{"formula": "ScHfNb2C4", "sg": "R3m", "xc": "r2SCAN", "spectral position of the reflectivity minimum [nm]": 440, "R at the reflectance dip [%]": 38}
{"formula": "FeGaLa", "sg": "C2/m", "xc": "r2SCAN", "5d-projected electron count per La site in the occupied bands": 2.2, "EF-referenced center of mass of the occupied La 5d partial DOS [eV]": -2.09, "4f-projected electron count per La site in the occupied bands": 0.2, "EF-referenced center of mass of the occupied La 4f partial DOS [eV]": -1.38, "3d-projected electron count per Fe site in the occupied bands": 6.8, "EF-referenced center of mass of the occupied Fe 3d partial DOS [eV]": -2.29}
{"formula": "Ca3N6Pm2U", "sg": "C2/m", "xc": "r2SCAN", "remark": "4f levels left out", "theoretical band gap [eV]": 1.6}
{"formula": "H5NO7Se2V", "sg": "P21/m", "xc": "HSE06", "max. abs. magnetic moment per V atom (within atomic spheres) [μB]": 0.72}
{"formula": "Co2PdRhO6", "sg": "R3", "xc": "r2SCAN+U", "formation energy per atom [eV/atom]": -1.0}
{"formula": "Cu2MgMn3O8", "sg": "P4332", "xc": "r2SCAN+U", "elastic constant C11 [GPa]": 236, "elastic constant C12 [GPa]": 134, "elastic constant C44 [GPa]": 80.9}
{"formula": "Br5IrRa5", "sg": "C2/m", "xc": "r2SCAN+rVV10", "average Bader charge of Ra [e]": 1.35, "average Bader charge of Ir [e]": -2.45, "average Bader charge of Br [e]": -0.86}
{"formula": "Ru3Ti5", "sg": "P4/mmm", "xc": "r2SCAN", "3d-projected electron count per Ti site in the occupied bands": 2.9, "EF-referenced center of mass of the occupied Ti 3d partial DOS [eV]": -1.74, "4d-projected electron count per Ru site in the occupied bands": 7.4, "EF-referenced center of mass of the occupied Ru 4d partial DOS [eV]": -2.76}
{"formula": "Cu8RhZn6", "sg": "R-3", "xc": "r2SCAN", "bare Drude plasma energy [eV]": 5.54, "minimum unscreened plasma energy over polarizations [eV]": 5.02, "lowest bulk plasmon energy [eV]": 12.75, "LSPR quality factor −ε′/ε″ (λ = 633 nm)": 0.78, "solar absorptance of an opaque sample [%]": 29, "visible light transmittance of a 10 nm film [%]": 30}
{"formula": "C13H9ClN2O2", "sg": "P21", "xc": "r2SCAN+rVV10", "2p-projected electron count per C site in the occupied bands": 2.7, "centroid of the occupied C 2p PDOS (E_VBM = 0) [eV]": -5.18, "1s-projected electron count per H site in the occupied bands": 0.7, "centroid of the occupied H 1s PDOS (E_VBM = 0) [eV]": -6.24, "2p-projected electron count per O site in the occupied bands": 4.6, "centroid of the occupied O 2p PDOS (E_VBM = 0) [eV]": -4.62}
{"formula": "BaNi12P6", "sg": "R-3m", "xc": "r2SCAN", "principal EFG component Vzz at the Ba site [×10²¹ V/m²]": 1.65, "asymmetry parameter of the electric field gradient at Ba": 0.00, "magnitude of CQ(Ba) [MHz]": 9.42, "position of the highest-frequency peak in the barium NQR spectrum [MHz]": 4.71, "principal EFG component Vzz at the P site [×10²¹ V/m²]": 1.17, "asymmetry parameter of the electric field gradient at P": 0.61}
{"formula": "CaFeCmO4", "sg": "Cmc21", "xc": "r2SCAN+U", "2p-projected electron count per O site in the occupied bands": 5.1, "centroid of the occupied O 2p PDOS (E_VBM = 0) [eV]": -2.72}